Compound; Symmetry; Functional; Result
AuNi3C; Pm-3m; r²SCAN; "states at the Fermi level per eV per atom of its element (Ni 3d) 0.57; states at the Fermi level per eV per atom of its element (Au 5d) 0.089; states at the Fermi level per eV per atom of its element (C 2p) 0.41"
Ag3Pd12Rh; P4/mmm; r²SCAN; "states at the Fermi level per eV per atom of its element (Rh 4d) 1.59; states at the Fermi level per eV per atom of its element (Pd 4d) 1.04; states at the Fermi level per eV per atom of its element (Ag 4d) 0.086"
Co4AcYB4; P4/mmm; r²SCAN; "states at the Fermi level per eV per atom of its element (Y 4d) 0.43; states at the Fermi level per eV per atom of its element (Ac 6d) 0.54; states at the Fermi level per eV per atom of its element (Ac 5f) 0.14; states at the Fermi level per eV per atom of its element (Co 3d) 0.44; states at the Fermi level per eV per atom of its element (B 2p) 0.16"
ZnHg2Se3; Cc; r2SCAN+rVV10; "states at the Fermi level per eV per atom of its element (Hg 5d) 0.001; states at the Fermi level per eV per atom of its element (Zn 3d) 0.00; states at the Fermi level per eV per atom of its element (Se 4p) 0.004"
In2AuRh; P4/mmm; r²SCAN; "states at the Fermi level per eV per atom of its element (Rh 4d) 0.82; states at the Fermi level per eV per atom of its element (Au 5d) 0.081; states at the Fermi level per eV per atom of its element (In 5s) 0.14; states at the Fermi level per eV per atom of its element (In 5p) 0.26"
AuPt2RhBa8; P2/m; r²SCAN; "states at the Fermi level per eV per atom of its element (Ba 5d) 0.33; states at the Fermi level per eV per atom of its element (Rh 4d) 0.087; states at the Fermi level per eV per atom of its element (Pt 5d) 0.035; states at the Fermi level per eV per atom of its element (Au 5d) 0.010"
PtHf6Sb2; P-62m; r²SCAN; "states at the Fermi level per eV per atom of its element (Hf 5d) 0.63; states at the Fermi level per eV per atom of its element (Pt 5d) 0.17; states at the Fermi level per eV per atom of its element (Sb 5s) 0.006; states at the Fermi level per eV per atom of its element (Sb 5p) 0.049"
Zn3Co4Nb2; C2/m; r²SCAN; "states at the Fermi level per eV per atom of its element (Nb 4d) 0.51; states at the Fermi level per eV per atom of its element (Co 3d) 0.36; states at the Fermi level per eV per atom of its element (Zn 3d) 0.011"
Zn3Ir; I4/mmm; r²SCAN; "states at the Fermi level per eV per atom of its element (Ir 5d) 0.43; states at the Fermi level per eV per atom of its element (Zn 3d) 0.008"
PuCa3S4; P4/mmm; r²SCAN; "states at the Fermi level per eV per atom of its element (Ca 3d) 0.057; states at the Fermi level per eV per atom of its element (Pu 6d) 0.22; states at the Fermi level per eV per atom of its element (Pu 5f) 1.12; states at the Fermi level per eV per atom of its element (S 3p) 0.012"
Ag6CuSe4; I-42m; r²SCAN; "states at the Fermi level per eV per atom of its element (Ag 4d) 0.12; states at the Fermi level per eV per atom of its element (Cu 3d) 0.24; states at the Fermi level per eV per atom of its element (Se 4p) 0.55"
Pd3MnSr2As4; P-4m2; r²SCAN; "states at the Fermi level per eV per atom of its element (Sr 4d) 0.16; states at the Fermi level per eV per atom of its element (Mn 3d) 0.28; states at the Fermi level per eV per atom of its element (Pd 4d) 0.27; states at the Fermi level per eV per atom of its element (As 4s) 0.023; states at the Fermi level per eV per atom of its element (As 4p) 0.35"
CuY4S2; Cmcm; r²SCAN; "states at the Fermi level per eV per atom of its element (Y 4d) 0.63; states at the Fermi level per eV per atom of its element (Cu 3d) 0.088; states at the Fermi level per eV per atom of its element (S 3p) 0.052"
La3CuSi2; Pnma; r²SCAN; "states at the Fermi level per eV per atom of its element (La 5d) 0.67; states at the Fermi level per eV per atom of its element (La 4f) 0.056; states at the Fermi level per eV per atom of its element (Cu 3d) 0.075; states at the Fermi level per eV per atom of its element (Si 3p) 0.15"
YPd6In; P4/mmm; r²SCAN; "states at the Fermi level per eV per atom of its element (Y 4d) 0.42; states at the Fermi level per eV per atom of its element (Pd 4d) 0.60; states at the Fermi level per eV per atom of its element (In 5s) 0.23; states at the Fermi level per eV per atom of its element (In 5p) 0.15"
Pd2NiGa; Fmmm; r²SCAN; "states at the Fermi level per eV per atom of its element (Pd 4d) 0.27; states at the Fermi level per eV per atom of its element (Ni 3d) 1.10; states at the Fermi level per eV per atom of its element (Ga 4s) 0.10; states at the Fermi level per eV per atom of its element (Ga 4p) 0.15"
TiNbC2; P4/mmm; r²SCAN; "states at the Fermi level per eV per atom of its element (Ti 3d) 0.44; states at the Fermi level per eV per atom of its element (Nb 4d) 0.42; states at the Fermi level per eV per atom of its element (C 2p) 0.15"
Sc4GeSe2S; P2/m; r²SCAN; "states at the Fermi level per eV per atom of its element (Sc 3d) 0.64; states at the Fermi level per eV per atom of its element (Ge 4s) 0.003; states at the Fermi level per eV per atom of its element (Ge 4p) 0.087; states at the Fermi level per eV per atom of its element (Se 4p) 0.064; states at the Fermi level per eV per atom of its element (S 3p) 0.039"
Zn2La3; P4/mmm; r²SCAN; "states at the Fermi level per eV per atom of its element (La 5d) 1.20; states at the Fermi level per eV per atom of its element (La 4f) 0.12; states at the Fermi level per eV per atom of its element (Zn 3d) 0.019"
CaScZrPt2; I-4m2; r²SCAN; "states at the Fermi level per eV per atom of its element (Ca 3d) 0.44; states at the Fermi level per eV per atom of its element (Sc 3d) 0.78; states at the Fermi level per eV per atom of its element (Zr 4d) 1.34; states at the Fermi level per eV per atom of its element (Pt 5d) 0.13"
GaPtMgCa; Cmc21; r²SCAN; "states at the Fermi level per eV per atom of its element (Ca 3d) 0.32; states at the Fermi level per eV per atom of its element (Pt 5d) 0.18; states at the Fermi level per eV per atom of its element (Ga 4s) 0.040; states at the Fermi level per eV per atom of its element (Ga 4p) 0.65"
Ga5Ag3Sr2; P-4m2; r²SCAN; "states at the Fermi level per eV per atom of its element (Sr 4d) 0.35; states at the Fermi level per eV per atom of its element (Ag 4d) 0.057; states at the Fermi level per eV per atom of its element (Ga 4s) 0.052; states at the Fermi level per eV per atom of its element (Ga 4p) 0.36"
Au5Cu5La2; Pmmm; r²SCAN; "states at the Fermi level per eV per atom of its element (La 5d) 0.93; states at the Fermi level per eV per atom of its element (La 4f) 0.10; states at the Fermi level per eV per atom of its element (Cu 3d) 0.15; states at the Fermi level per eV per atom of its element (Au 5d) 0.086"
Cu3YP2; C2/m; r²SCAN; "states at the Fermi level per eV per atom of its element (Y 4d) 0.21; states at the Fermi level per eV per atom of its element (Cu 3d) 0.046; states at the Fermi level per eV per atom of its element (P 3p) 0.13"
Ga6In2Mg; P6/mmm; r²SCAN; "states at the Fermi level per eV per atom of its element (In 5s) 0.10; states at the Fermi level per eV per atom of its element (In 5p) 0.38; states at the Fermi level per eV per atom of its element (Ga 4s) 0.091; states at the Fermi level per eV per atom of its element (Ga 4p) 0.40"
Zr5Si3; I4/mcm; r²SCAN; "states at the Fermi level per eV per atom of its element (Zr 4d) 1.09; states at the Fermi level per eV per atom of its element (Si 3p) 0.15"
Au2TaAl; P4mm; r²SCAN; "states at the Fermi level per eV per atom of its element (Au 5d) 0.065; states at the Fermi level per eV per atom of its element (Ta 5d) 0.45; states at the Fermi level per eV per atom of its element (Al 3p) 0.12"
La2Au5Al8Si2; Cmmm; r²SCAN; "states at the Fermi level per eV per atom of its element (La 5d) 0.76; states at the Fermi level per eV per atom of its element (La 4f) 0.084; states at the Fermi level per eV per atom of its element (Au 5d) 0.061; states at the Fermi level per eV per atom of its element (Al 3p) 0.32; states at the Fermi level per eV per atom of its element (Si 3p) 0.21"
Ga4BiSb2Te; I-42m; r2SCAN+rVV10; "states at the Fermi level per eV per atom of its element (Ga 4s) 0.19; states at the Fermi level per eV per atom of its element (Ga 4p) 0.17; states at the Fermi level per eV per atom of its element (Bi 6s) 0.11; states at the Fermi level per eV per atom of its element (Bi 6p) 0.23; states at the Fermi level per eV per atom of its element (Sb 5s) 0.053; states at the Fermi level per eV per atom of its element (Sb 5p) 0.20"
Ba2CaPt4Sb3; P-4m2; r2SCAN+rVV10; "states at the Fermi level per eV per atom of its element (Ba 5d) 0.46; states at the Fermi level per eV per atom of its element (Ca 3d) 0.20; states at the Fermi level per eV per atom of its element (Pt 5d) 0.31; states at the Fermi level per eV per atom of its element (Sb 5s) 0.039; states at the Fermi level per eV per atom of its element (Sb 5p) 0.43"
Ni12SnSb3; P4/mmm; r²SCAN; "states at the Fermi level per eV per atom of its element (Ni 3d) 0.80; states at the Fermi level per eV per atom of its element (Sn 5s) 0.015; states at the Fermi level per eV per atom of its element (Sn 5p) 0.27; states at the Fermi level per eV per atom of its element (Sb 5s) 0.017; states at the Fermi level per eV per atom of its element (Sb 5p) 0.54"
Ca2Ag4GaAl3; P-4m2; r²SCAN; "states at the Fermi level per eV per atom of its element (Ca 3d) 0.46; states at the Fermi level per eV per atom of its element (Ag 4d) 0.066; states at the Fermi level per eV per atom of its element (Ga 4s) 0.046; states at the Fermi level per eV per atom of its element (Ga 4p) 0.47; states at the Fermi level per eV per atom of its element (Al 3p) 0.66"